crystal & symmetry & system & method & remark & result \\
\hline
aqueous conversion of [Cr(C10H12N2O8)]⁻ (distorted octahedral, quartet, ligand bound by 2 amine N and 4 carboxyl O) to [Cr(C10H12N2O8)(H2O)]⁻ (octahedral, quartet, ligand bound by 2 amine N and 3 carboxyl O) & - & balanced by liquid water; ligand, in any protonation state: ethylenediaminetetraacetate & LC-ωPBE-D3(BJ)/SMD//B3LYP-D4 with no outer waters & not checked against measurements & standard Gibbs energy change at 25 °C 27.5 kJ/mol \\
cation-substituted wurtzite AlN with 25 Mg and 25 Hf atoms per 100 cation sites and the dopants filling whole columns normal to the basal plane & - & no applied stress, Al24Mg12Hf12N48 supercell, polarity inversion in 48 f.u. via the lowest-energy unconstrained route found & HSE06 on r2SCAN+rVV10 geometries & - & calculated band gap (at the transition state) 3.16 eV \\
hydroxylated m-HfO2(001) (7.6 bridging OH nm⁻²) & - & reaction O-H* + O-SiH(NMe2)2* → (O)2SiH(NMe2)* + HNMe2 (later ligand exchange; following O-H* + SiH(NMe2)3 → O-SiH(NMe2)2* + HNMe2; the grafted Si is bonded to one O of the surface), 1.06 nm² supercell & rev-vdW-DF2//r2SCAN+rVV10 & r2SCAN+rVV10 missed its lab check on barriers; a higher saddle may lie on the way; a lower path may exist & activation barrier 0.82 eV \\
OH⁻ attack on an AlCl2(H2O)-PH2 cluster representing AlP with Al–P bond rupture in aqueous medium & - & 3 additional explicit water molecules, 1 M etchant, hydrolysis & PBE0-D3(BJ)/SMD//B3LYP-D4 & this method missed its lab check; a lower path may exist; the metal has fewer neighbors than in many solids, so may react far more easily than its film; the metal may hold too few waters; ωB97M-V's barriers on metals are below measured ones & Gibbs energy barrier at 25 °C (largest rise from the reactants or any minimum reached first) 51.6 kJ/mol; log10 of the Eyring rate per bond in s⁻¹ (25 °C, 1 mol/L of etchant) 3.8 \\
amorphous oxide of In and Zn in the atomic ratio 1:1 & - & hydroxyl's O at interstitial H (charge +1) & r2SCAN with half a core hole & such values missed their lab check; a learned potential made the glass; some sites aren't minima in HSE06; some sites include a lasting rearrangement of the glass & shift of the centroid of the O K-edge absorption (relative to the same atom without the defect, mean over 28 sites) 1.48 eV; shift of the centroid of the O K-edge absorption (relative to the same atom without the defect, lowest of 28 sites) 1.10 eV; shift of the centroid of the O K-edge absorption (relative to the same atom without the defect, highest of 28 sites) 2.10 eV; scatter (1σ) of the shift of the centroid of the O K-edge absorption (over 28 sites) 0.24 eV; shift of the centroid of the O K-edge absorption (relative to the same atom without the defect, mean over the 9 sites where it's bonded to 2 In and 1 Zn) 1.44 eV; shift of the centroid of the O K-edge absorption (relative to the same atom without the defect, mean over the 8 sites where it's bonded to 3 In) 1.63 eV \\
hydroxylated α-cristobalite SiO2(101) (single silanols, 4.9 OH/nm²) & - & band of the O-C stretch of CH3 bonded to O (one mode per cell) at the reacting site after the step O-H* + Hf(MeCp)2Me(OMe) → O-Hf(MeCp)Me(OMe)* + MeCpH, cell area 1.6 nm² & DFT (PBEsol) & such values missed their lab check in r2SCAN+rVV10; the product may have lower forms & harmonic wavenumber 1119 cm-1 \\
surface decomposition of C2H4* to CH2CH* + H* on the Al termination of NiAl(100) & - & - & rev-vdW-DF2 & this method missed its lab check & activation barrier from the adsorbed reactant 1.31 eV; energy of the transition state relative to the gas-phase reactant -0.49 eV \\
the reaction Rh(CF3C(O)CC(CF3)O)(CO)2* → Rh(CO)2* + CF3C(O)CC(CF3)O* on Rh(100) & - & - & r2SCAN+rVV10//rev-vdW-DF2 & this method puts whole depositions too far uphill & reaction energy (each species adsorbed separately) -0.48 eV \\
amorphous oxide of In and Ga in the atomic ratio 1:1 & - & O atom (of a hydroxyl; neighbours Ga at 1.99 Å (which has 5 O), In at 2.29 Å (6 O); H at 0.971 Å; 0.97 Å from the defect) at interstitial H (charge -1; as a hydroxyl; nearest metals Ga at 2.4 Å, In at 2.5 Å, In at 2.6 Å, Ga at 3.1 Å and In at 3.2 Å) & DFT (r2SCAN) & such values missed their lab check; a learned potential made the glass; metals trap two of the electrons, and in HSE06 such forms are almost never as stable as charge +1; includes a lasting rearrangement of the glass & quadrupole coupling C_Q of ¹⁷O -5.65 MHz; field-gradient asymmetry η 0.46 \\
H/Si(100)-(2×1) at 1 ML coverage (one H on each dimerized Si) & - & band of the symmetric N-C stretch of CH3 bonded to N (mixed with the rock of CH3 bonded to N; one mode per cell) at the reacting site after the step Si-H* + Mo(NtBu)2(NMe2)2 → Si-Mo(NtBu)2(NMe2)* + HNMe2, cell area 1.2 nm² & rev-vdW-DF2 & the product may have lower forms & mean length of the stretching bonds 1.460 Å \\
gaseous ZrH2F2 & - & name: difluorodihydridozirconium & G0W0@ωB97X-D3(BJ)//ωB97X-D3(BJ) & not checked against measurements & binding energy of occupied level 7 (counted from the highest, with levels of like energy grouped) 38.7 eV; binding energy of occupied level 8 (counted from the highest, with levels of like energy grouped) 39.6 eV \\
N2* on Ir(111) with C5H5 preadsorbed at 1.9 nm⁻² & - & surface cell area 1.61 nm² & RPBE//rev-vdW-DF2 & the same calculation in rev-vdW-DF2 missed its lab check on clean surfaces; the layer has a lower arrangement that the search missed & adsorption energy (negative if bound) 0.03 eV \\
amorphous In-Ga-Zn-O (In:Ga:Zn = 4:1:1) & - & metal with the most spin at an O vacancy holding one H (charge 0; with one electron trapped on metals) & DFT (r2SCAN) & not checked against measurements; a learned potential made the glass; this method's Ga and In couplings were 30 to 70% too small in two measured radicals; the isotropic part lacks core polarization; such forms are almost never the stable ones; most sites may ionize in a larger cell; some sites aren't minima in HSE06; some sites ionize in HSE06; some sites have a separate and much higher structure than the next lower charge's & isotropic ⁶⁹Ga hyperfine coupling (mean over 5 sites where that is Ga) 1390 MHz; isotropic ⁶⁹Ga hyperfine coupling (lowest of 5 sites where that is Ga) 964 MHz; isotropic ⁶⁹Ga hyperfine coupling (highest of 5 sites where that is Ga) 2039 MHz; scatter (1σ) of the isotropic ⁶⁹Ga hyperfine coupling (over 5 sites where that is Ga) 501 MHz \\
aqueous [Hg(C2H7NO)(OH)]⁺ ion & - & distorted T-shaped, singlet, ligand bound by 1 alcohol OH and 1 amine N, protonated at coordinated alcohol O; ligand, in any protonation state: ethanolamine & B3LYP-D4/C-PCM with no outer waters & - & highest harmonic wavenumber 3792 cm-1 \\
CaMgSi2O6 in the amorphous state & - & one He atom, at one cell's bottleneck, in a ring of 3 Ca, 1 Mg, 2 Si and 6 O atoms, centred 1.56 Å from the nearest atom of the undisturbed glass, closest contact He to O 2.15 Å & rev-vdW-DF2 on r2SCAN+rVV10 geometries & not checked against measurements; a learned potential made the glass; bonds of the glass change & barrier to permeation (highest point of the easiest path through the glass, relative to the free gas) 1.00 eV; barrier to diffusion (highest point of the easiest path through the glass, relative to the lowest site) 1.04 eV \\
B3-type GaN with cation-site occupancies of 8.33% Mg and 8.33% Ge & - & fully relaxed Ga40Mg4Ge4N48 supercell, one special quasi-random structure & HSE06 on r2SCAN+rVV10 geometries & not checked against measurements & highest filled level relative to the wurtzite phase's (aligned at the anions) 0.02 eV; lowest empty level relative to the wurtzite phase's (aligned at the anions) -0.09 eV \\
diamond-cubic germanium & - & Ga_{Ge}–S_{Ge} complex, M_tot = 1 μ_B at q = 0, M_tot = 0 μ_B at q = -1 & HISS & it has rearranged away from the named sites; such values missed their lab check & relaxation energy (charge 0, from the geometry of charge -1) 0.62 eV; relaxation energy (charge -1, from the geometry of charge 0) 0.31 eV \\
α-aluminium oxide & R-3c, no. 167 & Hf_{Al}–Y_{Al} complex, lowest-energy structure taken separately for each charge & DFT (r2SCAN) & the supercell may bias an open shell's anisotropy; not checked against measurements & slope of the formation energy with tensile biaxial strain in the (001) plane (charge 0) -796 meV/%; slope of the formation energy with tensile strain under uniaxial stress along [100] (charge 0) -281 meV/% \\
aqueous conversion of [Ce(C4H5NO4)(H2O)6]⁺ (tricapped trigonal prismatic, doublet, ligand bound by 1 amine N and 2 carboxyl O) to [Ce(C4H5NO4)(H2O)5]⁺ (dodecahedral, doublet, ligand bound by 1 amine N and 2 carboxyl O) & - & balanced by liquid water; ligand, in any protonation state: L-aspartate & r2SCAN-D4/SMD//B3LYP-D4 with no outer waters & not checked against measurements; Ce's f orbital was held fixed, which can move it by several kJ/mol & standard Gibbs energy change at 25 °C -0.1 kJ/mol \\
rock salt lead sulphide & - & B_{i} & r2SCAN+rVV10 with HSE06 band edges + a hydrogenic model with r2SCAN's band mass & a lower state may be missing; spin-orbit coupling matters here, and is left out; this method missed its lab check & transition level above valence band (+1/0) 0.80 eV; transition level below conduction band (+1/0) 0.00 eV \\
amorphous InGaZnO4 with 6.9 OH groups/nm² & - & O atom (in Cl2HHfO; bonded to H and Hf, and to Ga of the surface; donating an H bond to O) of the adsorbed product of the step O-HfCl3* + H2O → O-HfCl2(OH)* + HCl (earlier: HfCl4 binds at O-H and loses Cl as HCl), coverage 0.86 × 10¹⁴ cm⁻² & PBEsol ΔSCF on r2SCAN+rVV10 geometries & not checked against measurements; one small patch, and a learned potential made the glass; the surface is metastable, as it has a lower form; the product may have lower forms & core-level O 1s binding-energy shift (relative to O bonded to 2 H in gaseous H2O) -4.03 eV \\
oxygen vacancy (V_O) close to the interface between amorphous La2O3 and amorphous SiO2 & - & interface 1, depth 3.1 Å into a-La2O3, 4 lanthanum neighbors & DFT (r2SCAN) & one site in one model; the glass itself may hold the carrier; a charge may be bound only by the small cell; the same calculation in HSE06 missed its lab check & transition level above valence band of amorphous La2O3 (0/-1) 3.62 eV \\
RuTi & Pm-3m, no. 221 & Ga diffusion by exchange with a vacancy, Ti-substitutional, in a pair with V_Ti, rich limits at Δμ_i = 0 or zero vacancy formation energy, whichever is reached first, without other compounds & optB86b-vdW on r2SCAN geometries & the same calculation in r2SCAN missed its lab check; an upper bound; diffusion in real samples may be far faster & activation energy of diffusion with equilibrium vacancies (Ru-rich) 4.72 eV; activation energy of diffusion with equilibrium vacancies (Ti-rich) 6.25 eV \\
single layer of In2Te3 adopting an α-In2Se3-type lattice & - & homogeneous switching at fixed lattice constants, s = 0 with the fourfold metal on the lower side and the sixfold on the upper, s the path length over all atoms & r2SCAN+rVV10 & not checked against measurements & energy relative to the start at s = 2.13 Å 49.6 meV per 5-atom cell; energy relative to the start at s = 2.43 Å 51.0 meV per 5-atom cell; energy relative to the start at s = 2.71 Å 51.2 meV per 5-atom cell \\